HSE06 run on Pt in place of Ti at the interface of TiSi(001) on Si(111), 1.95×10¹⁴ per cm² (remark: another sort of site lies lower; the contact is strongly strained; an idealized interface; the same calculation in r2SCAN failed its lab check) finished: segregation energy (from the interior of TiSi) = -0.51 eV
r2SCAN run on Ge substituting for Si at the Si(001)/SiO2 interface (dimer-containing model), sheet concentration of 0.42×10¹⁴ atoms/cm² (remark: an idealized interface; this method failed its lab check) finished: segregation energy (from the interior of Si) = -0.07 eV, potential step from the dopant (rise of SiO2's bands against Si's) = -0.01 eV
r2SCAN run on substitutional Mn impurity (Al or Ga site) at the Al0.25Ga0.75As/GaAs(001) interface, sheet concentration of 1.56×10¹⁴ atoms/cm² finished: segregation energy (from the interior of GaAs) = 0.02 eV, segregation energy (from the interior of Al0.25Ga0.75As) = -0.02 eV, partition energy (inside Al0.25Ga0.75As less inside GaAs) = 0.03 eV
r2SCAN run on interstitial F at the Ti3SiC2(0001)/4H-SiC(0001) interface, sheet concentration of 0.76×10¹⁴ atoms/cm² (remark: the reference site may not be converged; an idealized interface; this method failed its lab check on Si and Ge) finished: segregation energy (from the interior of 4H-SiC) = -3.01 eV, segregation energy (from the interior of Ti3SiC2) = -0.35 eV
r2SCAN run on TiC(111)/4H-SiC(000-1) interface with interstitial chlorine, sheet concentration of 3.05×10¹⁴ atoms/cm² (remark: a lone dopant may differ; an idealized interface; this method failed its lab check on Si and Ge) finished: segregation energy (from the interior of 4H-SiC) = -4.32 eV, segregation energy (from the interior of TiC) = 0.01 eV, partition energy (inside TiC less inside 4H-SiC) = -4.33 eV, shift of the electron barrier (doped less clean) = 0.30 eV
HSE06 run on substitutional Al impurity (Ga or In site) at the In0.5Ga0.5P/GaAs(001) interface, sheet concentration of 1.56×10¹⁴ atoms/cm² finished: segregation energy (from the interior of GaAs) = -0.10 eV, segregation energy (from the interior of In0.5Ga0.5P) = 0.07 eV, partition energy (inside In0.5Ga0.5P less inside GaAs) = -0.17 eV, shift of the band offsets (In0.5Ga0.5P less GaAs) = -0.01 eV
r2SCAN run on Sn_Si at the C54-TiSi2(311)/Si(111) interface, sheet concentration of 1.3×10¹⁴ atoms/cm² (remark: the contact is strongly strained; an idealized interface; this method failed its lab check) finished: segregation energy (from the interior of Si) = -0.50 eV, segregation energy (from the interior of C54-TiSi2) = -0.83 eV, partition energy (inside C54-TiSi2 less inside Si) = 0.33 eV
r2SCAN run on B substituting for Si at the TaSi2(10-10)/Si(001) interface, sheet concentration of 1.12×10¹⁴ atoms/cm² (remark: a nearly equal site gives another shift; the contact is strongly strained; the reference site may not be converged; an idealized interface; this method failed its lab check) finished: segregation energy (from the interior of Si) = -0.66 eV, segregation energy (from the interior of TaSi2) = -0.71 eV, partition energy (inside TaSi2 less inside Si) = 0.06 eV
HSE06 run on interstitial Cl at the NiSi(101)/Si(111) interface, sheet concentration of 1.95×10¹⁴ atoms/cm² (remark: another sort of site lies lower; a lone dopant may differ; an idealized interface; the same calculation in r2SCAN failed its lab check) finished: segregation energy (from the interior of Si) = -2.28 eV, segregation energy (from the interior of NiSi) = -4.64 eV, partition energy (inside NiSi less inside Si) = 2.37 eV, shift of the electron barrier (doped less clean) = 0.27 eV
r2SCAN run on C_Si substitutional defect at the Si(110)-SiO2 interface, abrupt-interface model, sheet concentration of 1.59×10¹⁴ atoms/cm² (remark: an idealized interface; this method failed its lab check) finished: segregation energy (from the interior of Si) = -0.32 eV, potential step from the dopant (rise of SiO2's bands against Si's) = 0.03 eV
HSE06 run on Ge substituting for Si at the Sc3Si5(11-20)/Si(001) interface, sheet concentration of 1.12×10¹⁴ atoms/cm² (remark: an idealized interface; the same calculation in r2SCAN failed its lab check) finished: segregation energy (from the interior of Si) = -0.21 eV, segregation energy (from the interior of Sc3Si5) = -0.16 eV, partition energy (inside Sc3Si5 less inside Si) = -0.05 eV, shift of the electron barrier (doped less clean) = 0.02 eV
r2SCAN run on In substituting for Si at the ZrSi2(010)/Si(001) interface, sheet concentration of 1.69×10¹⁴ atoms/cm² (remark: the contact is strongly strained; an idealized interface; this method failed its lab check) finished: segregation energy (from the interior of Si) = -0.83 eV, segregation energy (from the interior of ZrSi2) = 0.42 eV, partition energy (inside ZrSi2 less inside Si) = -1.25 eV